amorphous SiO2 with 4.1 OH/nm², inhibitor layer of pyridine (bound by pyridine → pyridine*), 1.45 nm² cell by ωB97M-V//r2SCAN+rVV10 (remark: r2SCAN+rVV10 missed its lab check on layers' densities and losses; one more molecule would fit; one patch of a glass that a learned potential made; the slab has a lower form; this layer may not form) → coverage at saturation, defined by site exhaustion or by further molecules gaining over 0.5 eV less than the first 2.8 molecules per nm²
amorphous InGaZnO4 with 6.9 OH groups/nm², surface Ga atom (bonded to 4 O, and to N of the adsorbate; 2.3 Å below the adsorbate-free surface's top heavy atom) beside intact adsorbed aniline, coverage 0.86 per nm² by PBEsol ΔSCF on r2SCAN+rVV10 geometries (remark: its lab check passed, but had no case like this; one small patch, and a learned potential made the glass; the surface is metastable, as it has a lower form) → Ga 2p3/2 chemical shift referenced to the substrate's own Ga 2p3/2 line 0.46 eV
Cd-substituted ZnO in the zinc blende structure, with a Cd cation site fraction of 41.7%, stress-free, one quasi-random Zn28Cd20O48 cell by r2SCAN+rVV10 (remark: not checked against measurements) → unit-cell edge length a 4.742 Å
anatase O2Ti (I4_1/amd), migration of the N interstitial, path: the lowest for long-range travel, charge +3 by DFT-PBEsol (remark: not checked against measurements) → lowest principal value of the migration dipole tensor, P_saddle − ⟨P_ground⟩ with the ground state averaged over its orientations (positive when it dilates the lattice) -5.8 eV, middle eigenvalue of ΔP = P_saddle − ⟨P_ground state⟩, with ⟨ ⟩ the average over orientations (positive for lattice expansion) -0.1 eV, largest principal value of the saddle-point elastic dipole tensor relative to the orientationally averaged ground-state dipole tensor (positive for lattice expansion) 4.8 eV
reaction Ru(chd)* → Ru(cyclo[CH2CHCHCHCHCH])* + H* on Ru(10-15), chd: 1,3-cyclohexadiene by RPBE//rev-vdW-DF2 (remark: this method puts whole depositions too far uphill) → surface reaction energy ΔE, each adsorbate in its own cell -0.41 eV
m-HfO2, point defect Ag_i, net spin 1 μB at charge +2 and 0 μB at charge +1 by DD-r2SCAN (remark: such values missed their lab check) → vertical photoluminescence energy for electron capture at charge +2 3.11 eV, vertical photoionization energy for electron emission from charge state +1 6.10 eV
ScSi(010) slab with one Al atom substituted at the Si site 0.4 Å below its Sc-terminated surface, axes c < a < b by RPBE on rescaled rev-vdW-DF2 geometries (remark: the same calculation in rev-vdW-DF2 missed its lab check on pure metals; run without spin, though it may be magnetic; reference state: run without spin, though it may be magnetic) → segregation energy ΔE_seg referenced to a like site 5.4 Å beneath the surface (negative values favour this site) -0.23 eV
Al(CH3)Cl* → AlCl* + CH3* on Al/Sc-terminated Al3Sc(111) by optB88-vdW//rev-vdW-DF2 (remark: this method puts whole depositions too far uphill) → surface reaction energy ΔE, each adsorbate in its own cell 0.42 eV